formula & symmetry & case & functional & result \\
\hline
Sr$_2$Te$_3$O$_8$ & C2/c & conduction electrons & HSE06+SOC & Seebeck coefficient at 300 K (doping 1e+21 per cm³) -67 μV/K \\
Sr3GaP3 & Cmce & - & HSE06+SOC & undoped Seebeck coefficient (a, 600 K) -494 μV/K; undoped Seebeck coefficient (b, 600 K) -395 μV/K; undoped Seebeck coefficient (c, 600 K) -201 μV/K \\
Sc5Pt & C2/m & - & r2SCAN & mean Bader charge (Sc) 0.58 e \\
Ba$_4$IrAu & I4/mcm & - & r2SCAN & field gradient's asymmetry (Ba) 0.89; field gradient Vzz (Ir) -14.8 ×10²¹ V/m²; field gradient's asymmetry (Ir) 0.73 \\
HgCrF$_6$ & P-1 & - & r²SCAN+U & energy above hull 0.0 meV/atom; density 5.59 g/cm³; formation energy with spin-orbit coupling -2.258 eV/atom \\
LaMgPtAu & R3m & 197Au Mössbauer resonance & r2SCAN & quadrupole splitting (Au) 1.94 mm/s; field gradient Vzz (Au) 18.3 ×10²¹ V/m²; field gradient's asymmetry (Au) 0.00 \\
ScIrO$_4$ & P2$_1$/c & 193Ir Mössbauer resonance & r2SCAN & quadrupole splitting (Ir) -3.02 mm/s; field gradient Vzz (Ir) -17.3 ×10²¹ V/m²; field gradient's asymmetry (Ir) 0.92 \\
MnCl$_6$F$_2$ & C2/m & - & r2SCAN & Curie temperature 48 K; mean field temperature 169 K; Curie Weiss temperature 169 K; magnon bandwidth 42 meV; spin wave stiffness 26 meV Å²; exchange stiffness 0.20 pJ/m \\
CaCu5-type ThNi$_5$ & - & - & r²SCAN+SOC & magnetic anisotropy constant -0.13 MJ/m³; magnetic anisotropy energy -0.013 meV per magnetic atom \\
Cs2LiMn(CN)6 & C2/m & - & r2SCAN & quadrupole coupling size (Li) 0.026 MHz; highest NQR line (Li) 0.013 MHz; field gradient Vzz (Mn) 11.5 ×10²¹ V/m²; field gradient's asymmetry (Mn) 0.13; quadrupole coupling size (Mn) 92.1 MHz; highest NQR line (Mn) 27.5 MHz \\
Y$_8$CuGa$_2$ & C2/m & - & r2SCAN & formation energy -0.27 eV/atom \\
Sc12MgIn3 & P4/mmm & - & r2SCAN & mean Bader charge (Mg) -0.76 e \\
BiMn$_2$O$_2$(PO$_4$) & Pnma & at 300 K & r²SCAN+U & four phonon percent of heat carrying phonons scattering 13; tunnelling percent of conductivity 25 \\
CrAl$_5$ & R-3c & - & r²SCAN+SOC & orbital moments (spins along c, Cr) -0.002 μB; orbital moments (spins along a, Cr) -0.006 μB \\
Y$_3$MgFe & C2/m & - & r2SCAN & mean Bader basin volume (Y) 24.8 Å³; mean Bader basin volume (Mg) 35.2 Å³; mean Bader basin volume (Fe) 26.8 Å³ \\
Li$_4$TaO$_5$ & I4/m & - & r2SCAN & spin wave stiffness 620 meV Å²; exchange stiffness 2.8 pJ/m \\
Cr$_3$NiB$_2$ & Fmm2 & - & r²SCAN+SOC & magnetic anisotropy constant 0.26 MJ/m³; magnetic anisotropy energy 0.030 meV per magnetic atom \\
barium ditelluride & C2/m & - & r²SCAN+rVV10 shifted to the HSE06 gap & direct absorption at 589 nm 14 per μm \\
Mg$_2$HgZnSe$_4$ & I-42m & - & r²SCAN+rVV10 & quadrupole coupling size (Hg) 38.1 MHz; highest NQR line (Hg) 19.0 MHz \\
CrCoAlB$_2$ & Amm2 & - & r²SCAN+SOC & orbital moments (spins along a, Co) 0.025 μB; orbital moments (spins along [0 1 −0.28], Co) 0.021 μB \\
NaMgAuTe$_2$ & P2/c & - & r²SCAN+rVV10 & field gradient Vzz (Au) -48.3 ×10²¹ V/m²; field gradient's asymmetry (Au) 0.13; quadrupole coupling size (Au) 639 MHz; highest NQR line (Au) 321 MHz \\
Fe$_6$CoRh & P4/mmm & - & r²SCAN+SOC & magnetic anisotropy constant -0.035 MJ/m³; magnetic anisotropy energy -0.0030 meV per magnetic atom \\
Cs$_2$IrBr$_6$ & Fm-3m & - & r²SCAN+rVV10 & sizes of spin moments (with spin-orbit coupling, Ir) 0.14 μB; net spin moment (with spin-orbit coupling) 0.26 μB per formula unit \\
Ni15PdSb4 & P4/mmm & - & r²SCAN+SOC & orbital moments (spins along c, Pd) 0.027 μB; orbital moments (spins along a, Pd) 0.018 μB \\